crystal & symmetry & case & method & theoretical largest energy gap near the Fermi level [eV] & theoretical highest occupied to lowest unoccupied eigenvalue gap [eV] \\
\hline
hexagonal MoSeTe & P$\bar{6}$m2, hexagonal & neutral $\mathrm{Mo_{Se}}$, supercell of 24 atoms & rev-vdW-DF2 & 0.265 & 0.000 \\
orthorhombic CdSrNa$_2$Sb$_2$ & Pmc2$_1$, orthorhombic & neutral $\mathrm{Cd_{Sr}}$, supercell of 24 atoms & HSE06@PBE & 0.646 & 0.646 \\